DFT results

Calculations on tetragonal MgIr4Ge6 (space group No. 121) with DFT-r2SCAN yield a mean Bader basin volume (Mg) of 6.6 Å³, a mean Bader basin volume (Ir) of 21.6 Å³ and a mean Bader basin volume (Ge) of 16.3 Å³.